formula & symmetry & case & method & remark & result \\
\hline
hydroxylated rutile SnO2(110) with terminal OH at 4.7 nm⁻² and bridging OH at 4.7 nm⁻² & - & reaction O-H* + SiMe3(NMe2) → O-SiMe3* + HNMe2 (first ligand exchange), 1.29 nm² cell & HSE06-D3(BJ)//r²SCAN+rVV10 & r2SCAN+rVV10 missed its lab check on barriers; a barrierless path may exist; a higher saddle may lie on the way; a lower path may exist; sensitive to the slab's thickness; the saddle covers only a later part of the step & activation barrier (from the start of the path) 0.68 eV; transition-state energy (relative to the separated reactants) -0.12 eV; reverse barrier (from the adsorbed products) 0.91 eV; overall barrier (largest rise from any state to a later one, desorption included) 0.70 eV \\
amorphous Ta2O5 film surface with an areal OH density of 4.7/nm² & - & tetrakis(dimethylamido)hafnium adsorbed on a full inhibitor layer of ethanol (bound by EtOH + OH* → C2H5O* + H2O; 4.7 per nm²), 1.27 nm² cell & transition-state theory on HSE06-D3(BJ)//r²SCAN+rVV10 & not checked against measurements; one patch of a glass that a learned potential made; the slab has a lower form; with estimated vibrations & log10 of the rate constant of molecular desorption in s⁻¹ (150 °C) 11.7 \\
α-cristobalite SiO2(101) with 4.9 single silanols per nm² & - & reaction O-HfCl3* + H2Se → O-HfCl2(SeH)* + HCl (co-reactant's ligand exchange; following O-H* + HfCl4 → O-HfCl3* + HCl; the grafted Hf is bonded to one O and one OH of the surface), 1.63 nm² cell & RPBE//r²SCAN+rVV10 & r2SCAN+rVV10 missed its lab check on barriers; a lower path may exist & activation barrier (from the adsorbed state) 0.88 eV; transition-state energy (relative to the separated reactants) 0.89 eV; reverse barrier (from the adsorbed products) 0.30 eV; overall barrier (largest rise from any state to a later one, desorption included) 0.89 eV \\
formation of CoHCl3 from CoCl2 and HCl by gas-phase oxidative addition & - & - & transition-state theory with Eckart tunneling on ωB97M-V//ωB97X-D3(BJ) & this method missed its lab check on rates; in ωB97M-V at 300 °C it's limited by the product's own Gibbs energy, so only an upper bound; spin-contaminated; a species has a lower, rearranged form; needs a change of spin, so may be far slower; may be far slower at low pressure; a path in another spin may be far faster & log10 of the rate constant in cm³ molecule⁻¹ s⁻¹ (100 °C, doublet path, high-pressure limit) -45.5; log10 of the rate constant in cm³ molecule⁻¹ s⁻¹ (200 °C, doublet path, high-pressure limit) -38.4; log10 of the rate constant in cm³ molecule⁻¹ s⁻¹ (300 °C, doublet path, high-pressure limit) -33.7; log10 of the rate constant in cm³ molecule⁻¹ s⁻¹ (400 °C, doublet path, high-pressure limit) -30.4 \\
CoAl & Pm-3m & suspended (100)-oriented film, 0.42 nm in thickness,, 3 atomic layers, both faces Al-terminated & DFT-PBEsol & this method missed its lab check on elements' work functions & work function 4.02 eV \\
process RuBr2(CO)2(g) + e⁻ → RuBr(CO)2(g) + Br⁺(g) + 2e⁻ & - & - & ωB97M-V//ωB97X-D3(BJ) & not checked against measurements & thermochemical threshold energy at 0 K 14.03 eV \\
a-InGaZnO (In:Ga:Zn = 1:1:2) & - & O atom (bonded to 1 In, 1 Ga and 2 Zn at 1.85 to 2.27 Å), defect-free, quenched sample 2 & HSE06 on r²SCAN geometries & such values missed their lab check; a learned potential made the glass & quadrupole coupling C_Q of ¹⁷O 3.13 MHz \\
gas-phase reaction Hf(N(CH3)2)3Cp + C6H5OH → Hf(OC6H5)(N(CH3)2)3 + CpH & - & second reactant: a molecular model of a phenolic hydroxyl; surface modeled: an oxidised carbon mask, or a resist & r²SCAN-D4//ωB97X-D3(BJ) & not checked against measurements & activation enthalpy at 298 K (from separated reactants, singlet path) 27.7 kJ/mol \\